Simulation summary

According to r2SCAN meta-GGA, ordered In0.6Al0.4As0.2Sb0.8 (No. 160) has a lowest optical phonon at the zone centre (negative if imaginary) of 29.35 cm⁻¹.